DFT results

crystal; case; functional; remark; (+4/+3) charge transition level above the VBM of amorphous HfO2 [eV]
an O vacancy with added N near the interface of amorphous HfO2 on amorphous SiO2; 2.0 Å into the amorphous HfO2 from interface 1; DFT-HSE06; "one site in one model; the passivant doesn't stay bonded at the defect; a nearby site is lower; a lower state of another sort isn't counted; includes a wider rearrangement of the stack; this method missed its lab check"; 1.15